triclinic Sr₃SnNb₈O₂₄ in P1̄, triclinic by DFT (r2SCAN) -> bulk modulus 106 GPa
monoclinic KNa₃Nb₂SbAsO₁₂ in C2/m, monoclinic by DFT (r2SCAN) -> bulk modulus 129 GPa
monoclinic CaMn₃O₆ in P2₁/c, monoclinic by r²SCAN+U -> bulk modulus 134 GPa
monoclinic CsSc₂W₆Si₆N₁₈ in C2/m, monoclinic by DFT (r2SCAN) -> bulk modulus 82 GPa
trigonal RePd₂ in P3̄m1, trigonal by DFT (r2SCAN) -> bulk modulus 248 GPa
monoclinic Al₃VO₆ in Pc, monoclinic by r²SCAN+U -> bulk modulus 246 GPa
TmMg7B16 in P6/mmm by DFT (r2SCAN) -> bulk modulus 156 GPa
hexagonal Zr₃₆Au₁₇C₁₈P in P6̄m2, hexagonal by DFT-PBEsol -> bulk modulus 161 GPa
triclinic SrPbAl₄O₂(BO₃)₄ in P1̄, triclinic by DFT (r2SCAN) -> bulk modulus 55 GPa
Fe4Ni5Pt3 in Cmm2 by DFT (r2SCAN) -> bulk modulus 211 GPa
orthorhombic bismuth tungstate (Bi₂WO₆) in P2₁2₁2₁, orthorhombic by DFT (r2SCAN) -> bulk modulus 56 GPa
cubic RbBaZrNbO₆ in F4̄3m, cubic by DFT (LDA) -> bulk modulus 186 GPa
α-PbO2 in Pbcn by r²SCAN+rVV10 -> bulk modulus 125 GPa [experiment: bulk modulus 141 GPa (II)]
tetragonal W₈ZnSi in P4/nmm, tetragonal by DFT (r2SCAN) -> bulk modulus 282 GPa
tetragonal Li₂SrCaAl₆N₈ in P4₂/m, tetragonal by DFT (r2SCAN) -> bulk modulus 143 GPa
tetragonal TaPd₉In₂ in P4/mmm, tetragonal by DFT (r2SCAN) -> bulk modulus 176 GPa